DFT results

* NbPtSi in Pnma, (010) surface, 5.7 Å film: LDA calculated bandgap 0.0 eV
* CoCu<sub>3</sub> in P-6m2: HSE06 density of states N(E) averaged over approximately E<sub>F</sub> ± 0.2 eV 0.267 states/eV per atom, DOS spin polarization near E<sub>F</sub> -11.03 %, largest on-site spin moment 2.104 μ_B
* Y2Pt3Cu in P63/mmc, Ta substituting for Y, 1 in 12: MS-PBEl density of states N(E) averaged over approximately E<sub>F</sub> ± 0.4 eV 0.469 states/eV per atom
* La<sub>2</sub>Ir<sub>2</sub>RuNi in C2/m: vdW-DF-C09 (remark: doubtful: the average over energy may be far from the value at the Fermi level itself, and can even change the other way) density of states N(E) averaged over approximately E<sub>F</sub> ± 0.4 eV 0.858 states/eV per atom
* Fe<sub>2</sub>Pt<sub>2</sub>PdNi<sub>2</sub>(100) slab in C2/m, 8.1 Å slab: r2SCAN surface energy σ 2.2 J/m²
* Zr<sub>2</sub>Co<sub>2</sub>Sn(100) slab in Cmmm, 7.8 Å slab: r²SCAN+rVV10 surface energy σ 2.1 J/m²
* Hf4Ir3RhAs4 in P-43m: HSE06 (remark: doubtful: it includes the strain energy of another functional's geometry) enthalpy of mixing ΔH<sub>mix</sub> from the F-43m end members HfRhAs and HfIrAs -1.082 meV atom⁻¹
* CaMg<sub>11</sub>Pd in C2/m, point defect Cd<sub>Mg</sub> (next to 10 Mg), x_Cd = 4.55%: r2SCAN cell length a 5.701 Å, unit-cell parameter b 14.17 Å, c-axis lattice parameter 7.741 Å, average distance from the impurity site to the 10 nearest atoms 3.016 Å, relative change in mean atomic volume -0.898 %